First-principles data

Formula & Case & Functional & Remark & Result \\
\hline
the reaction CH3CH* → CH3* + CH* on Ir(100) & - & harmonic transition-state theory on optB88-vdW//rev-vdW-DF2 & the same calculation in rev-vdW-DF2 missed its lab check on barriers & log10 k$_{fwd}$ (s⁻¹) at 200 °C 0.4; log10 k$_{fwd}$ (s⁻¹) at 300 °C 2.6; log10 k$_{fwd}$ (s⁻¹) at 400 °C 4.2; lg(k$_{rev}$/s⁻¹) at 300 °C, site-normalised, unit coverages -1.4 \\
clean GaSb(110) & reaction GaCl3(g) → GaCl2* + Cl* (dissociative adsorption; GaCl2 goes to the Sb atom and Cl to the Ga atom) at two bonded surface atoms (bare Ga and bare Sb), 1.58 nm² cell & ωB97M-V//r²SCAN+rVV10 & r2SCAN+rVV10 missed its lab check on barriers & E$_a$ from the adsorbed state 0.80 eV; transition state energy with respect to the isolated reactants -1.30 eV; activation energy of the reverse reaction 0.48 eV \\